Computed values

tetragonal Au1 Pt1 W1 (P4/nmm, #129) | DFT (PBEsol) | bulk modulus 242 GPa
BaSr3Cu2 (C2/m) | PET-OMat-S (machine-learned potential) | bulk modulus 15 GPa
tetragonal Ba1 Rh4 Sn6 (I-42m, #121) | PET-OMAD-S (machine-learned potential) | bulk modulus 107 GPa
Ir4Ni5 (I4/mmm) | PET-OMat-S (machine-learned potential) | bulk modulus 255 GPa
monoclinic Au1 Ca1 Ga1 (C2/m, #12) | DFT (PBEsol) | bulk modulus 70 GPa
BeZn3Se4 (P-43m) | PET-MAD-S 1.6 (machine-learned potential) | bulk modulus 64 GPa
hexagonal Ag2 Au1 Pt1 (P-6m2, #187) | EAM (force field) | bulk modulus 156 GPa
monoclinic Co2 Ni2 Ru3 (Cm, #8) | DFT (PBEsol) | bulk modulus 273 GPa
monoclinic Te6 V1 Zr2 (C2/m, #12) | rVV10 | bulk modulus 32 GPa
monoclinic Cu4 Pd1 Pt5 (P2/m, #10) | EAM (force field) | bulk modulus 185 GPa
trigonal C1 Hf2 N2 V1 (P3m1, #156) | MACE-MPA-0 (machine-learned potential) | bulk modulus 260 GPa
γ-molybdenum monocarbide | DFT (PBEsol) | bulk modulus 374 GPa